[r2SCAN+SOC] BaCu (11-20) in R-3m, rhombohedral, 8.7 Å thin film (remark: doubtful: it includes the strain energy of another functional's geometry): surface energy per unit area = 0.52 J m⁻²
[HSE06] iridium monoboride (100) in P4/nmm, tetragonal, 17.1 Å thin film (remark: doubtful: it includes the strain energy of another functional's geometry): surface energy per unit area = 2.53 J m⁻²
[r2SCAN] Zr2NiZn3 (10-10) in P6_3/mmc, hexagonal, 8.8 Å thin film: surface energy per unit area = 1.58 J m⁻²
[HSE06] Sc5Ru4In (101) in P4/mmm, tetragonal, 9.4 Å thin film (remark: doubtful: it includes the strain energy of another functional's geometry): surface energy per unit area = 2.07 J m⁻²
[PBEsol] Sc3NiZn2 in Cmmm, (010) surface, 13.7 Å film: surface energy per unit area = 1.48 J m⁻²
[PET-OMat-S (machine-learned potential)] IrNiCuAl in F-43m, (110) surface, 8.2 Å film: surface energy per unit area = 1.85 J m⁻²
[PBEsol] TiVN (11-20) in P3m1, trigonal, 8.7 Å thin film: surface energy per unit area = 3.04 J m⁻²
[WC] V4W3Cr (110) in P4/mmm, tetragonal, 8.5 Å thin film (remark: doubtful: it includes the strain energy of another functional's geometry): surface energy per unit area = 3.26 J m⁻²